Computed values

| formula | space group | functional | hole effective mass in the heaviest direction [m0] | energy separation to the next band at the valence band maximum [eV] | smallest energy separation to the next band among states near the valence band maximum [eV] | depth of the highest opposite-spin valence state below the valence band maximum [eV] |
|---|---|---|---|---|---|---|
| CdIn2GeN4 | I-42m, No. 121 | DFT-r2SCAN | 1.14 | 0.17 | 0.09 | 0.00 |